Calculated properties

* gallium orthotantalate [No. 65], at 300 K: DFT-r2SCAN ω at 50% κph accumulation (100 nm grains) 123 cm⁻¹, ω at 90% κph accumulation (100 nm grains) 309 cm⁻¹
* Ba4CeMn3O12 [No. 166], at 600 K: r²SCAN+U ω at 50% κph accumulation (100 nm grains) 84 cm⁻¹, ω at 90% κph accumulation (100 nm grains) 344 cm⁻¹
* calcium yttrium aluminate [No. 107]: DFT-r2SCAN frequency ω of the strongest infrared-active mode 366 cm⁻¹, intensity of the strongest IR band 1556 km/mol, sum of infrared (IR) band intensities 5699 km/mol, highest longitudinal-optic (LO) polar mode frequency 867 cm⁻¹
* AuNb(PO4)2 [No. 12]: DFT-r2SCAN percentage lattice strain Δa/a at 1% volume dilatation 0.20, percentage b-axis strain at 1% volumetric strain 0.04, percent change in lattice parameter c per 1% change in volume 0.90
* 3R-ZrCl2 [R3m], at 300 K: r²SCAN+rVV10 a-axis lattice thermal conductivity of a single 100 nm grain 20 W m⁻¹ K⁻¹, single-grain lattice thermal conductivity κl (b axis, 100 nm grain) 20 W m⁻¹ K⁻¹, grain-interior phonon thermal conductivity parallel to c at 100 nm grain size 0.88 W m⁻¹ K⁻¹
* Na2[B(OH)4]Cl [No. 129], positive charge carriers (holes): HSE06 + SOC absolute Seebeck coefficient S(T = 600 K) at doping level N = 1e+18 cm⁻³ 786 μV/K, absolute Seebeck coefficient S(T = 600 K) at doping level N = 1e+19 cm⁻³ 588 μV/K, absolute Seebeck coefficient S(T = 600 K) at doping level N = 1e+20 cm⁻³ 389 μV/K, absolute Seebeck coefficient S(T = 600 K) at doping level N = 1e+21 cm⁻³ 191 μV/K
* sodium indium double tungstate [No. 13]: DFT-r2SCAN one-dimensional rms displacement of Na atoms at 0 K 0.064 Å, one-dimensional rms displacement of In atoms at 0 K 0.034 Å, one-dimensional rms displacement of W atoms at 0 K 0.028 Å, one-dimensional rms displacement of O atoms at 0 K 0.056 Å
* Ta5Sb4 [I4/m]: DFT-r2SCAN resistivity ρa at room temperature 52 micro-ohm cm, c-axis resistivity at room temperature 38 micro-ohm cm